SrSnN2 in I-42d / r2SCANh / theoretical band gap 2.28 eV
Re2S2TeSe in P-4m2, 2 + 2 superlattice / AM05 (remark: doubtful: the gap is so narrow that the bands may be crossed or inverted) / theoretical band gap 0.04 eV